Relaxed structures from a DFT study of an adlayer of CN on Al-terminated Ni2Al3(10-11)

They can include metastable forms and reference structures, such as a clean host or a free molecule. Learned potentials proposed many of the starting structures, and made any amorphous part.

A slab (Al60C15N15Ni30), relaxed in rev-vdW-DF2 with the first 50 atoms held:
120
Lattice="11.7163 0 0 -5.5533 10.3166 0 0 0 25" pbc="T T F"
Al 5.361 1.13 6
Al 1.908 3.193 6
Al -1.546 5.256 6
Al 6.716 7.32 6
Al 3.262 9.383 6
Al 2.685 0.572 6.107
Al 8.154 1.882 6.054
Al -0.769 2.635 6.107
Al 4.7 3.946 6.054
Al 7.493 4.698 6.107
Al 1.246 6.009 6.054
Al 4.039 6.762 6.107
Al -2.208 8.072 6.054
Al 0.585 8.825 6.107
Al 6.055 10.136 6.054
Ni 9.837 0.777 7.418
Ni 6.383 2.841 7.418
Ni 2.929 4.904 7.418
Ni -0.524 6.967 7.418
Ni -3.978 9.031 7.418
Ni 7.162 0.221 7.528
Ni 3.708 2.284 7.528
Ni 0.254 4.348 7.528
Ni -3.2 6.411 7.528
Ni 5.063 8.474 7.528
Al 2.598 0.427 8.839
Al -0.856 2.49 8.839
Al 7.407 4.553 8.839
Al 3.953 6.617 8.839
Al 0.499 8.68 8.839
Al 5.391 1.179 8.892
Al 8.184 1.932 8.946
Al 1.937 3.243 8.892
Al 4.73 3.995 8.946
Al -1.517 5.306 8.892
Al 1.276 6.059 8.946
Al 6.746 7.369 8.892
Al -2.178 8.122 8.946
Al 3.292 9.433 8.892
Al 6.085 10.185 8.946
Ni 7.074 0.074 10.257
Ni 3.62 2.138 10.257
Ni 0.166 4.201 10.257
Ni -3.287 6.264 10.257
Ni 4.975 8.328 10.257
Ni 0.945 1.582 10.366
Ni 9.207 3.645 10.366
Ni 5.753 5.708 10.366
Ni 2.299 7.771 10.366
Ni -1.155 9.835 10.366
Al -0.853 2.533 11.63
Al 7.393 4.511 11.636
Al 6.009 10.034 11.624
Al 2.632 0.443 11.679
Al 8.049 1.767 11.652
Al 2 3.303 11.748
Al 4.625 3.862 11.716
Al 1.13 5.958 11.696
Al 6.818 7.443 11.67
Al -2.264 7.933 11.694
Al -1.546 5.333 11.845
Al 4.011 6.691 11.794
Al 3.336 9.523 11.788
Al 5.35 1.17 11.918
Al 0.495 8.739 11.853
Ni 0.852 1.429 13.047
Ni 9.017 3.422 13.022
Ni 5.793 5.6 13.019
Ni 2.256 7.689 13.001
Ni -3.944 9.141 13.132
Ni -1.367 9.568 13.144
Ni 2.922 5.045 13.188
Ni 10.048 1.002 13.263
Ni 6.361 2.921 13.324
Ni -0.592 7 13.411
C -0.534 2.359 13.994
Al 6.47 7.448 14.288
Al 1.592 3.49 14.387
Al 7.528 4.693 14.361
Al 2.688 0.444 14.519
Al 8.037 1.455 14.452
Al 3.672 8.947 14.482
Al 6.105 10.085 14.54
Al -1.276 5.011 14.585
Al 1.379 6.242 14.598
N -0.3 3.391 14.741
Al 4.655 4.41 14.659
Al 0.012 10.189 14.83
C 5.673 2.316 14.89
Al -2.217 8.055 15.041
C 2.044 9.812 15.186
N 5.31 1.566 15.77
C 2.545 1.979 15.762
N 7.65 7.268 15.825
C 8.642 4.704 16.012
C 4.378 7.812 16.006
N 1.15 9.338 16.063
N 2.242 3.024 16.236
N -2.585 9.614 16.288
C 8.385 1.861 16.421
C 11.507 0.151 16.51
N -2.006 4.868 16.51
C 1.857 6.237 16.785
N 4.811 7.029 16.789
C -1.312 7.463 16.876
C 7.565 7.204 17.023
Al 4.506 5.163 17.143
C -2.658 10.16 17.346
N 2.681 5.582 17.368
Al 1.172 8.042 17.352
N 8.777 1.801 17.521
N 11.15 0.359 17.607
N -0.559 7.568 17.78
C 5.524 4.326 18.559
C 2.388 8.94 18.691
Al 9.826 0.94 18.793
N 3.182 9.717 19.039
N 6.248 3.671 19.196
C 10.401 1.843 20.369
N -0.932 2.4 21.315

A slab (Al60C15N15Ni30), relaxed in rev-vdW-DF2 with the first 50 atoms held:
120
Lattice="11.7163 0 0 -5.5533 10.3166 0 0 0 25" pbc="T T F"
Al 5.361 1.13 6
Al 1.908 3.193 6
Al -1.546 5.256 6
Al 6.716 7.32 6
Al 3.262 9.383 6
Al 2.685 0.572 6.107
Al 8.154 1.882 6.054
Al -0.769 2.635 6.107
Al 4.7 3.946 6.054
Al 7.493 4.698 6.107
Al 1.246 6.009 6.054
Al 4.039 6.762 6.107
Al -2.208 8.072 6.054
Al 0.585 8.825 6.107
Al 6.055 10.136 6.054
Ni 9.837 0.777 7.418
Ni 6.383 2.841 7.418
Ni 2.929 4.904 7.418
Ni -0.524 6.967 7.418
Ni -3.978 9.031 7.418
Ni 7.162 0.221 7.528
Ni 3.708 2.284 7.528
Ni 0.254 4.348 7.528
Ni -3.2 6.411 7.528
Ni 5.063 8.474 7.528
Al 2.598 0.427 8.839
Al -0.856 2.49 8.839
Al 7.407 4.553 8.839
Al 3.953 6.617 8.839
Al 0.499 8.68 8.839
Al 5.391 1.179 8.892
Al 8.184 1.932 8.946
Al 1.937 3.243 8.892
Al 4.73 3.995 8.946
Al -1.517 5.306 8.892
Al 1.276 6.059 8.946
Al 6.746 7.369 8.892
Al -2.178 8.122 8.946
Al 3.292 9.433 8.892
Al 6.085 10.185 8.946
Ni 7.074 0.074 10.257
Ni 3.62 2.138 10.257
Ni 0.166 4.201 10.257
Ni -3.287 6.264 10.257
Ni 4.975 8.328 10.257
Ni 0.945 1.582 10.366
Ni 9.207 3.645 10.366
Ni 5.753 5.708 10.366
Ni 2.299 7.771 10.366
Ni -1.155 9.835 10.366
Al 8.101 1.768 11.647
Al 7.391 4.527 11.629
Al -1.454 5.408 11.599
Al -2.272 8.005 11.643
Al 5.4 1.249 11.729
Al -0.79 2.571 11.733
Al 4.596 3.881 11.653
Al 1.211 5.91 11.719
Al 0.526 8.722 11.715
Al 6.016 10.057 11.705
Al 2.649 0.481 11.79
Al 1.979 3.275 11.804
Al 3.975 6.686 11.814
Al 6.784 7.423 11.781
Al 3.337 9.474 11.843
Ni 5.732 5.541 13.038
Ni 0.879 1.453 13.055
Ni 9.083 3.456 13.072
Ni -0.494 7.035 13.071
Ni 6.388 2.903 13.174
Ni 2.932 4.993 13.196
Ni 2.176 7.676 13.158
Ni -1.239 9.636 13.213
Ni -3.882 9.081 13.277
Ni 10.034 1.179 13.518
Al -1.529 5.234 14.169
C -1.309 2.941 14.312
Al 5.504 1.013 14.435
Al 1.242 3.664 14.377
Al 7.452 4.684 14.382
Al 4.641 3.873 14.457
Al -2.263 7.75 14.508
Al 7.999 1.831 14.57
Al 6.703 7.275 14.551
Al 0.496 8.563 14.599
Al 3.062 9.533 14.627
Al 6.166 10.211 14.592
Al 2.831 0.153 14.883
N 4.633 7.512 15.046
Al 3.125 6.309 15.115
C 5.082 8.649 15.07
N -0.604 3.814 15.188
C 2.38 1.942 15.601
N 2.027 2.978 16.056
C 8.102 4.516 16.228
C 4.54 4.724 16.246
C 5.177 1.594 16.297
N 1.74 6.037 16.426
C -1.793 7.157 16.363
C 0.025 0.311 16.546
C 8.121 1.804 16.54
C 6.971 7.148 16.514
C 0.481 8.858 16.539
C 3.229 9.185 16.738
C -2.721 9.86 16.77
N 8.932 4.329 17.038
C 0.943 5.403 16.991
N 4.262 5.612 16.967
Al -0.888 4.579 17.139
N -1.415 6.424 17.205
N 5.109 2.083 17.359
N 11.412 0.447 17.659
N 8.367 1.616 17.675
N 6.982 7.13 17.681
N 0.496 9.067 17.688
N 3.547 9.344 17.866
N -2.787 9.661 17.918
Al 9.751 0.68 18.441
N -0.825 3.41 18.702
C -1.213 2.427 19.193

A slab (Al60C15N15Ni30), relaxed in rev-vdW-DF2 with the first 50 atoms held:
120
Lattice="11.7163 0 0 -5.5533 10.3166 0 0 0 25" pbc="T T F"
Al 5.361 1.13 6
Al 1.908 3.193 6
Al -1.546 5.256 6
Al 6.716 7.32 6
Al 3.262 9.383 6
Al 2.685 0.572 6.107
Al 8.154 1.882 6.054
Al -0.769 2.635 6.107
Al 4.7 3.946 6.054
Al 7.493 4.698 6.107
Al 1.246 6.009 6.054
Al 4.039 6.762 6.107
Al -2.208 8.072 6.054
Al 0.585 8.825 6.107
Al 6.055 10.136 6.054
Ni 9.837 0.777 7.418
Ni 6.383 2.841 7.418
Ni 2.929 4.904 7.418
Ni -0.524 6.967 7.418
Ni -3.978 9.031 7.418
Ni 7.162 0.221 7.528
Ni 3.708 2.284 7.528
Ni 0.254 4.348 7.528
Ni -3.2 6.411 7.528
Ni 5.063 8.474 7.528
Al 2.598 0.427 8.839
Al -0.856 2.49 8.839
Al 7.407 4.553 8.839
Al 3.953 6.617 8.839
Al 0.499 8.68 8.839
Al 5.391 1.179 8.892
Al 8.184 1.932 8.946
Al 1.937 3.243 8.892
Al 4.73 3.995 8.946
Al -1.517 5.306 8.892
Al 1.276 6.059 8.946
Al 6.746 7.369 8.892
Al -2.178 8.122 8.946
Al 3.292 9.433 8.892
Al 6.085 10.185 8.946
Ni 7.074 0.074 10.257
Ni 3.62 2.138 10.257
Ni 0.166 4.201 10.257
Ni -3.287 6.264 10.257
Ni 4.975 8.328 10.257
Ni 0.945 1.582 10.366
Ni 9.207 3.645 10.366
Ni 5.753 5.708 10.366
Ni 2.299 7.771 10.366
Ni -1.155 9.835 10.366
Al 3.941 6.604 11.627
Al 5.98 10.068 11.595
Al 2.622 0.509 11.731
Al 5.451 1.223 11.706
Al 8.128 1.752 11.681
Al -0.825 2.525 11.73
Al 1.991 3.351 11.701
Al 4.677 3.849 11.662
Al 7.44 4.537 11.676
Al 6.798 7.434 11.674
Al -2.311 8.016 11.676
Al 0.489 8.692 11.73
Al -1.512 5.369 11.756
Al 1.15 5.929 11.774
Al 3.266 9.432 11.853
Ni 9.126 3.461 13.117
Ni 5.797 5.586 13.098
Ni 0.892 1.5 13.151
Ni 6.415 2.897 13.198
Ni 3.096 5.019 13.176
Ni -0.637 7.114 13.22
Ni 2.192 7.579 13.247
Ni -4.065 9.209 13.163
Ni -1.344 9.711 13.154
Ni 10.031 0.73 13.278
C 5.755 9.546 13.755
Al 4.945 1.345 14.294
Al 4.217 6.892 14.301
Al 2.071 3.175 14.359
Al 6.752 7.386 14.364
Al 7.421 4.534 14.546
Al -1.489 5.318 14.478
N 5.229 8.583 14.525
Al 0.516 8.697 14.525
Al 8.181 1.835 14.595
Al -0.779 2.526 14.581
Al 4.732 4.034 14.605
Al 2.301 0.408 14.758
Al -2.229 8.135 14.818
Al 3.438 9.428 14.756
C 0.088 4.326 15.128
Al 1.902 6.201 15.293
C 6.256 0.464 15.437
N 1.731 10.14 15.388
N 1.289 4.443 15.539
C 3.527 2.054 15.666
C 8.651 4.873 16.072
C -3.705 7.485 16.084
N 3.718 6.628 16.155
C 0.633 7.74 16.288
C 5.485 4.272 16.399
C 8.083 2.12 16.548
N 6.907 7.27 16.456
C -1.588 9.1 16.478
C 1.551 0.092 16.618
C -0.791 2.301 16.585
N -2.047 5.173 16.594
C 3.951 9.555 16.736
N 3.45 2.194 16.853
N 0.922 6.838 16.994
N 6.087 4.479 17.38
C 3.787 6.546 17.352
N -1.184 9.694 17.406
N -0.619 2.107 17.725
N 8.012 2.101 17.712
N -4.526 10.289 17.651
N 4.432 9.794 17.77
Al 11.26 0.499 18.693
C 11.356 0.459 20.587
N 11.425 0.43 21.748

A slab (Al60C15N15Ni30), relaxed in rev-vdW-DF2 with the first 50 atoms held:
120
Lattice="11.7163 0 0 -5.5533 10.3166 0 0 0 25" pbc="T T F"
Al 5.361 1.13 6
Al 1.908 3.193 6
Al -1.546 5.256 6
Al 6.716 7.32 6
Al 3.262 9.383 6
Al 2.685 0.572 6.107
Al 8.154 1.882 6.054
Al -0.769 2.635 6.107
Al 4.7 3.946 6.054
Al 7.493 4.698 6.107
Al 1.246 6.009 6.054
Al 4.039 6.762 6.107
Al -2.208 8.072 6.054
Al 0.585 8.825 6.107
Al 6.055 10.136 6.054
Ni 9.837 0.777 7.418
Ni 6.383 2.841 7.418
Ni 2.929 4.904 7.418
Ni -0.524 6.967 7.418
Ni -3.978 9.031 7.418
Ni 7.162 0.221 7.528
Ni 3.708 2.284 7.528
Ni 0.254 4.348 7.528
Ni -3.2 6.411 7.528
Ni 5.063 8.474 7.528
Al 2.598 0.427 8.839
Al -0.856 2.49 8.839
Al 7.407 4.553 8.839
Al 3.953 6.617 8.839
Al 0.499 8.68 8.839
Al 5.391 1.179 8.892
Al 8.184 1.932 8.946
Al 1.937 3.243 8.892
Al 4.73 3.995 8.946
Al -1.517 5.306 8.892
Al 1.276 6.059 8.946
Al 6.746 7.369 8.892
Al -2.178 8.122 8.946
Al 3.292 9.433 8.892
Al 6.085 10.185 8.946
Ni 7.074 0.074 10.257
Ni 3.62 2.138 10.257
Ni 0.166 4.201 10.257
Ni -3.287 6.264 10.257
Ni 4.975 8.328 10.257
Ni 0.945 1.582 10.366
Ni 9.207 3.645 10.366
Ni 5.753 5.708 10.366
Ni 2.299 7.771 10.366
Ni -1.155 9.835 10.366
Al 4.709 3.825 11.628
Al 5.959 10.06 11.621
Al 2.565 0.464 11.684
Al 5.441 1.229 11.689
Al 8.13 1.769 11.656
Al -0.844 2.468 11.685
Al 2.002 3.335 11.709
Al 7.453 4.56 11.678
Al 3.954 6.635 11.685
Al 6.801 7.446 11.659
Al -2.295 8.007 11.684
Al -1.5 5.372 11.834
Al 1.156 5.913 11.792
Al 0.508 8.752 11.836
Al 3.277 9.444 11.82
Ni -1.385 9.776 13.039
Ni 9.142 3.5 13.098
Ni 3.136 4.935 13.114
Ni 5.77 5.526 13.053
Ni 0.934 1.529 13.228
Ni 6.489 2.882 13.159
Ni 2.179 7.596 13.164
Ni -4.156 9.227 13.242
Ni -0.618 7.168 13.278
Ni 10.075 0.645 13.375
C 5.682 9.313 13.948
Al 5.26 1.262 14.298
Al 6.667 7.276 14.275
Al -0.743 2.817 14.352
Al 1.97 3.347 14.413
Al 8.241 1.809 14.541
Al 3.953 6.694 14.481
N 5.06 8.28 14.548
Al 2.686 0.554 14.577
Al 4.731 3.939 14.56
Al 7.367 4.482 14.618
Al 3.288 9.276 14.626
Al -1.215 5.427 14.664
Al -2.254 8.136 14.723
Al 0.772 7.642 15.095
Al -0.026 0.52 15.312
C 0.361 4.41 15.3
C 6.131 0.114 15.606
C 3.895 2.173 15.672
N -3.838 7.454 15.805
N 0.988 9.364 15.874
C 8.689 4.908 16.023
N 1.328 4.091 16.078
C 5.694 4.4 16.238
C -2.287 9.812 16.204
C -0.926 2.302 16.313
C 7.809 1.902 16.448
C 3.745 6.258 16.441
N -2.05 5.332 16.529
N -1.75 8.845 16.623
C 3.564 9.344 16.571
C 7.027 7.421 16.657
N 3.701 2.398 16.827
C 0.567 6.854 16.944
C -4.923 10.271 17.037
N 6.373 4.705 17.145
N 3.311 5.688 17.363
N 7.371 1.926 17.532
N -1.126 2.412 17.463
N 3.773 9.236 17.714
Al 1.798 4.67 17.852
N 0.662 6.193 17.901
N -4.46 10.096 18.092
N 1.785 3.55 19.223
C 1.777 2.814 20.152

A slab (Al60C16N16Ni30), relaxed in rev-vdW-DF2 with the first 50 atoms held:
122
Lattice="11.7163 0 0 -5.5533 10.3166 0 0 0 25" pbc="T T F"
Al 5.361 1.13 6
Al 1.908 3.193 6
Al -1.546 5.256 6
Al 6.716 7.32 6
Al 3.262 9.383 6
Al 2.685 0.572 6.107
Al 8.154 1.882 6.054
Al -0.769 2.635 6.107
Al 4.7 3.946 6.054
Al 7.493 4.698 6.107
Al 1.246 6.009 6.054
Al 4.039 6.762 6.107
Al -2.208 8.072 6.054
Al 0.585 8.825 6.107
Al 6.055 10.136 6.054
Ni 9.837 0.777 7.418
Ni 6.383 2.841 7.418
Ni 2.929 4.904 7.418
Ni -0.524 6.967 7.418
Ni -3.978 9.031 7.418
Ni 7.162 0.221 7.528
Ni 3.708 2.284 7.528
Ni 0.254 4.348 7.528
Ni -3.2 6.411 7.528
Ni 5.063 8.474 7.528
Al 2.598 0.427 8.839
Al -0.856 2.49 8.839
Al 7.407 4.553 8.839
Al 3.953 6.617 8.839
Al 0.499 8.68 8.839
Al 5.391 1.179 8.892
Al 8.184 1.932 8.946
Al 1.937 3.243 8.892
Al 4.73 3.995 8.946
Al -1.517 5.306 8.892
Al 1.276 6.059 8.946
Al 6.746 7.369 8.892
Al -2.178 8.122 8.946
Al 3.292 9.433 8.892
Al 6.085 10.185 8.946
Ni 7.074 0.074 10.257
Ni 3.62 2.138 10.257
Ni 0.166 4.201 10.257
Ni -3.287 6.264 10.257
Ni 4.975 8.328 10.257
Ni 0.945 1.582 10.366
Ni 9.207 3.645 10.366
Ni 5.753 5.708 10.366
Ni 2.299 7.771 10.366
Ni -1.155 9.835 10.366
Al 5.433 1.236 11.629
Al 8.141 1.758 11.648
Al 4.632 3.868 11.608
Al 2.569 0.438 11.701
Al 2.006 3.254 11.731
Al 7.371 4.51 11.665
Al -1.42 5.429 11.704
Al 1.256 5.902 11.707
Al 3.946 6.659 11.718
Al -2.249 7.976 11.69
Al 0.508 8.679 11.652
Al 5.999 10.061 11.669
Al -0.825 2.543 11.775
Al 6.779 7.424 11.768
Al 3.329 9.475 11.754
Ni -1.23 9.724 13.043
Ni 6.371 2.784 13.144
Ni 3.014 4.949 13.118
Ni 5.608 5.485 13.132
Ni 9.912 0.847 13.22
Ni 0.836 1.426 13.184
Ni 9.049 3.41 13.164
Ni -3.87 9.109 13.247
Ni -0.318 7.167 13.308
Ni 2.132 7.669 13.298
C 5.007 1.327 13.677
N -2.664 4.986 14.235
Al 1.46 3.555 14.287
Al 0.713 9.809 14.287
Al 8.025 1.606 14.527
N 4.112 1.795 14.517
Al 4.389 3.671 14.526
Al -0.702 5.19 14.506
Al 3.975 6.662 14.51
Al 6.76 7.206 14.502
Al 3.416 9.35 14.523
Al 6.028 9.869 14.511
Al 7.185 4.449 14.623
C -3.18 6.113 14.582
Al -2.222 7.973 14.6
Al 2.605 0.61 14.681
C 0.888 7.169 14.822
Al -0.843 2.159 14.912
N 0.982 7.122 16.034
N 1.906 3.406 16.172
C -1.038 3.671 16.225
C 5.569 3.933 16.213
C 0.243 10.138 16.231
C 11.461 0.4 16.318
C 6.56 7.482 16.448
C 8.192 1.87 16.467
N 6.639 4.331 16.519
N -1.064 4.809 16.546
C 3.837 6.186 16.467
N -2.008 7.893 16.491
C 3.157 9.111 16.516
C 2.664 0.463 16.642
N -0.449 1.135 17.215
C 2.164 3.545 17.303
C -1.238 7.763 17.36
N 0.286 9.913 17.381
N 3.754 5.728 17.541
N 2.636 8.714 17.49
N 8.299 1.973 17.626
N 6.376 7.713 17.578
Al 0.778 8.068 17.65
N 2.819 0.562 17.793
Al 3.024 4.528 18.794
C 1.198 6.689 19.069
N 1.679 5.7 19.447
C 4.161 3.679 20.061
N 4.862 3.164 20.832

A slab (Al60C16N16Ni30), relaxed in rev-vdW-DF2 with the first 50 atoms held:
122
Lattice="11.7163 0 0 -5.5533 10.3166 0 0 0 25" pbc="T T F"
Al 5.361 1.13 6
Al 1.908 3.193 6
Al -1.546 5.256 6
Al 6.716 7.32 6
Al 3.262 9.383 6
Al 2.685 0.572 6.107
Al 8.154 1.882 6.054
Al -0.769 2.635 6.107
Al 4.7 3.946 6.054
Al 7.493 4.698 6.107
Al 1.246 6.009 6.054
Al 4.039 6.762 6.107
Al -2.208 8.072 6.054
Al 0.585 8.825 6.107
Al 6.055 10.136 6.054
Ni 9.837 0.777 7.418
Ni 6.383 2.841 7.418
Ni 2.929 4.904 7.418
Ni -0.524 6.967 7.418
Ni -3.978 9.031 7.418
Ni 7.162 0.221 7.528
Ni 3.708 2.284 7.528
Ni 0.254 4.348 7.528
Ni -3.2 6.411 7.528
Ni 5.063 8.474 7.528
Al 2.598 0.427 8.839
Al -0.856 2.49 8.839
Al 7.407 4.553 8.839
Al 3.953 6.617 8.839
Al 0.499 8.68 8.839
Al 5.391 1.179 8.892
Al 8.184 1.932 8.946
Al 1.937 3.243 8.892
Al 4.73 3.995 8.946
Al -1.517 5.306 8.892
Al 1.276 6.059 8.946
Al 6.746 7.369 8.892
Al -2.178 8.122 8.946
Al 3.292 9.433 8.892
Al 6.085 10.185 8.946
Ni 7.074 0.074 10.257
Ni 3.62 2.138 10.257
Ni 0.166 4.201 10.257
Ni -3.287 6.264 10.257
Ni 4.975 8.328 10.257
Ni 0.945 1.582 10.366
Ni 9.207 3.645 10.366
Ni 5.753 5.708 10.366
Ni 2.299 7.771 10.366
Ni -1.155 9.835 10.366
Al 8.106 1.78 11.611
Al 4.613 3.82 11.625
Al 3.941 6.573 11.613
Al 2.609 0.46 11.708
Al 5.437 1.219 11.703
Al -0.844 2.48 11.683
Al 7.403 4.588 11.669
Al -1.487 5.403 11.747
Al 1.191 5.92 11.681
Al 0.502 8.684 11.696
Al 3.366 9.465 11.72
Al 5.998 10.017 11.744
Al 1.961 3.276 11.754
Al -2.334 8.02 11.768
Al 6.72 7.338 12.084
Ni 9.784 0.885 13.116
Ni 0.888 1.47 13.146
Ni 6.419 2.84 13.099
Ni 9.081 3.49 13.066
Ni 2.967 4.947 13.142
Ni 5.56 5.352 13.112
Ni 2.253 7.641 13.139
Ni -1.144 9.832 13.152
Ni -0.457 7.128 13.29
Ni -3.876 9.289 13.319
C 5.052 1.521 13.783
Al 4.19 6.849 14.21
Al -0.959 2.569 14.442
Al 7.412 4.661 14.357
Al -1.568 5.301 14.412
Al 3.211 9.488 14.417
Al 7.966 1.726 14.49
Al 1.599 3.326 14.458
Al 0.63 8.96 14.533
Al 2.922 0.779 14.635
Al 1.274 5.996 14.568
N 4.318 2.109 14.702
Al -2.205 8.193 14.715
C -4.72 9.649 14.887
Al 4.776 3.961 15.065
N 8.444 5.888 15.24
C 5.103 7.196 15.895
C -3.166 6.928 16.005
N -5.141 9.979 15.951
C -0.685 5.113 16.214
C 2.534 5.508 16.206
C 7.297 1.579 16.337
N 1.772 2.549 16.288
C 10.356 2.433 16.391
N 3.492 4.83 16.355
C 3.695 9.557 16.372
C -2.236 10.181 16.383
C 0.594 8.431 16.482
C 6.188 4.3 16.683
N 5.811 7.244 16.818
C 1.383 1.86 17.161
N -0.173 5.225 17.277
N 6.756 1.415 17.36
N -2.044 9.588 17.374
N 4.267 9.828 17.36
Al -0.167 0.462 17.535
N 10.493 2.069 17.506
N 6.743 4.945 17.498
N 0.612 7.935 17.546
Al 7.435 6.76 17.733
Al 0.244 6.447 18.61
C -4.984 9.415 18.81
C -2.632 6.451 18.942
N 7.029 8.295 18.906
N -1.516 6.556 19.266
C 1.644 6.001 19.844
N 2.537 5.738 20.542

A slab (Al60C16N16Ni30), relaxed in rev-vdW-DF2 with the first 50 atoms held:
122
Lattice="11.7163 0 0 -5.5533 10.3166 0 0 0 25" pbc="T T F"
Al 5.361 1.13 6
Al 1.908 3.193 6
Al -1.546 5.256 6
Al 6.716 7.32 6
Al 3.262 9.383 6
Al 2.685 0.572 6.107
Al 8.154 1.882 6.054
Al -0.769 2.635 6.107
Al 4.7 3.946 6.054
Al 7.493 4.698 6.107
Al 1.246 6.009 6.054
Al 4.039 6.762 6.107
Al -2.208 8.072 6.054
Al 0.585 8.825 6.107
Al 6.055 10.136 6.054
Ni 9.837 0.777 7.418
Ni 6.383 2.841 7.418
Ni 2.929 4.904 7.418
Ni -0.524 6.967 7.418
Ni -3.978 9.031 7.418
Ni 7.162 0.221 7.528
Ni 3.708 2.284 7.528
Ni 0.254 4.348 7.528
Ni -3.2 6.411 7.528
Ni 5.063 8.474 7.528
Al 2.598 0.427 8.839
Al -0.856 2.49 8.839
Al 7.407 4.553 8.839
Al 3.953 6.617 8.839
Al 0.499 8.68 8.839
Al 5.391 1.179 8.892
Al 8.184 1.932 8.946
Al 1.937 3.243 8.892
Al 4.73 3.995 8.946
Al -1.517 5.306 8.892
Al 1.276 6.059 8.946
Al 6.746 7.369 8.892
Al -2.178 8.122 8.946
Al 3.292 9.433 8.892
Al 6.085 10.185 8.946
Ni 7.074 0.074 10.257
Ni 3.62 2.138 10.257
Ni 0.166 4.201 10.257
Ni -3.287 6.264 10.257
Ni 4.975 8.328 10.257
Ni 0.945 1.582 10.366
Ni 9.207 3.645 10.366
Ni 5.753 5.708 10.366
Ni 2.299 7.771 10.366
Ni -1.155 9.835 10.366
Al 4.671 3.841 11.508
Al 8.124 1.773 11.631
Al 1.145 6.039 11.62
Al 2.565 0.426 11.687
Al 5.473 1.204 11.658
Al -0.856 2.489 11.711
Al 1.975 3.291 11.697
Al 7.436 4.614 11.714
Al 6.777 7.423 11.741
Al -2.223 7.938 11.722
Al 3.312 9.511 11.739
Al 5.986 10.041 11.684
Al 4.037 6.758 11.789
Al 0.495 8.766 11.828
Al -1.5 5.341 11.878
Ni 9.065 3.398 13.052
Ni 2.235 7.711 13.063
Ni -1.387 9.752 13.06
Ni 0.865 1.444 13.163
Ni 6.479 2.971 13.16
Ni 5.415 5.312 13.157
Ni -4 9.051 13.217
Ni 9.858 0.812 13.277
Ni 0.424 4.322 13.286
Ni -0.314 6.998 13.375
C 4.807 3.634 13.829
Al 2.855 5.614 13.877
Al 5.009 1.408 14.153
Al 6.569 7.237 14.445
Al 3.408 9.241 14.429
Al -0.836 2.578 14.514
N 3.906 2.958 14.471
Al 8.075 1.824 14.632
Al 1.98 3.023 14.551
Al 2.543 0.268 14.678
Al -2.114 7.993 14.653
Al 6.034 10.106 14.65
Al 7.208 4.55 14.789
C -3.381 6.385 14.981
Al -0.906 5.379 15.068
Al 1.127 7.717 15.193
N -2.823 5.258 15.282
C 5.935 0.262 15.412
N 3.156 5.431 15.66
N 0.785 9.508 15.667
N 5.979 4.544 16.14
C 5.718 7.418 16.214
C -1.289 2.682 16.419
N 1.681 2.91 16.394
C 3.468 9.63 16.359
C 3.395 0.783 16.488
N -1.884 8.272 16.502
C -5.143 10.297 16.532
C 7.504 1.996 16.638
C 4.994 4.26 16.822
C 3.619 5.079 16.751
C -0.318 5.312 17.028
N 1.741 7.493 17
N 4.026 1.274 17.347
N 5.235 7.338 17.275
N 3.496 10.062 17.445
N 9.982 2.809 17.493
C 1.821 3.236 17.508
N 0.908 0.096 17.584
N 6.854 2.076 17.616
C -1.735 8.214 17.676
Al 5.129 2.637 17.993
N 0.305 5.214 18.014
C 2.112 7.089 18.032
Al 2.225 5.1 18.322
N 4.383 3.388 19.577
C 3.504 4.165 19.622
